DFT results

[vdW-DF-cx] triclinic CuMnO2 in P-1, #2 (remark: doubtful): hole mass (harmonic mean over directions) = 2.186 m_e
[PBE] rhombohedral Nb2O6Pb in R3, #146, (0001)-plane biaxial strain: +0.5%: hole mass (harmonic mean over directions) = 2.305 m_e, energy relative to the unstrained cell = 0.315 meV/atom, mean in-plane stress, positive in tension = 0.905 GPa
[PBEsol] monoclinic Br2H8N4Zn in C2/m, #12, (001)-plane biaxial strain: +2%: hole mass (harmonic mean over directions) = 1.627 m_e, energy relative to the unstrained cell = 0.872 meV/atom, mean in-plane stress, positive in tension = 0.918 GPa
[LDA] monoclinic SSeSn in Cm, #8, (001)-plane biaxial strain: -2%: hole mass (harmonic mean over directions) = 0.407 m_e
[TPSS] orthorhombic ordered ZnS0.5Se0.25Te0.25 in Pmm2, #25, (010)-plane biaxial strain: -3% (remark: doubtful): hole mass (harmonic mean over directions) = 0.308 m_e
[r²SCAN+D3(BJ)] tetragonal N11Na3V6 in P4bm, #100, (100)-plane biaxial strain: +2.4%: hole mass (harmonic mean over directions) = 1.754 m_e
[r²SCAN+SOC] CsLi3S2 in P-3m1, +2% biaxial strain in the (0001) plane: hole mass (harmonic mean over directions) = 2.853 m_e
[r2SCAN] tetragonal KLiN2Sn in P-4m2, #115, (100)-plane biaxial strain: -1%: hole mass (harmonic mean over directions) = 1.790 m_e, energy relative to the unstrained cell = 1.607 meV/atom, mean in-plane stress, positive in tension = -1.302 GPa
[r²SCAN+rVV10] monoclinic CrMoO6 in Pm, #6 (remark: doubtful): hole mass (harmonic mean over directions) = 2.265 m_e
[PBE] Ge3Si13 in Pm, +1.5% biaxial strain in the (001) plane, other dimensions held: hole mass (harmonic mean over directions) = 0.189 m_e, energy relative to the unstrained cell = 6.014 meV/atom, mean in-plane stress, positive in tension = 2.986 GPa
[PBE] CsLiCrO4 in F-43m (remark: doubtful): hole mass (harmonic mean over directions) = 2.978 m_e
[PBEsol] orthorhombic Mg7PbSe6Te2 in Amm2, #38, ε = +2.4% along [001], all other strain components zero: hole mass (harmonic mean over directions) = 2.272 m_e, energy relative to the unstrained cell = 2.638 meV/atom, uniaxial stress, positive in tension = 1.201 GPa